Calculated properties

We ran r2SCAN+rVV10 on the reaction Si-N + HF → Si-F + H-N of one molecule with one Si-N bond in amorphous silicon nitride with excess silicon and 13 at.% incorporated H (SiN:H, simulated as Si52N56H16) (at one 1.75 Å bond picked for a low transition state, with the attacked Si bonded to 3 N and 1 Si, and the leaving N to 3 Si at angles of 113° and 116° to the bond, at the transition state) (remark: the glass is a bond-switching model; the attacked bond doesn't fully break) and found that its leaving-group distance d(Si–N_lg) at the attacked Si is 1.82 Å, its internuclear distance r between the attacked silicon and the fluorine of the attacking molecule is 2.56 Å, its r(F_mol···H_transferred) is 1.22 Å and its r(leaving N···transferred H) is 1.22 Å.